Simulation summary

Ga2Cr3Mo3 [Pmm2] by DFT-r2SCAN → (ρλ)_max (worst transport axis) 29.3 ×10⁻¹⁶ Ω m², spin polarization of the current 10 %
Rh5WMg2B2 [P4/mbm] by DFT-r2SCAN → theoretical density 9.71 g cm⁻³